Computed values

[TASK] Rb₂CuAgHfTe₄ (C222): calculated band gap = 2.3 eV
[HSE06 hybrid DFT] Co₂Pt (I4/mmm), (110) face, film thickness 5.6 Å: calculated band gap = 0.0 eV
[DFT (PBEsol)] HfZr4C4N (I4/mmm), (110) surface, 4.6 Å film: calculated band gap = 0.0 eV
[HSE12s+SOC] GaAl₂P₂Sb (Cm), (010) face, film thickness 4.0 Å: calculated band gap = 2.5 eV
[optPBE-vdW] Sc₃Rh (Pnma), (010) face, film thickness 4.2 Å: calculated band gap = 0.0 eV; vs experiment: bulk Sc3Rh (phase not stated): band gap 0 eV (a metal, no gap)
[HSE06 hybrid DFT] BaMo₃Te₃ (P6₃/m), (0001) face, film thickness 9.1 Å: calculated band gap = 0.0 eV
[r2SCAN meta-GGA] Mn₂Fe₄CoPd₅ (Pmm2) (remark: not the ground state): calculated band gap = 0.0 eV
[MS1] VPt₇ (I4/mmm): calculated band gap = 0.0 eV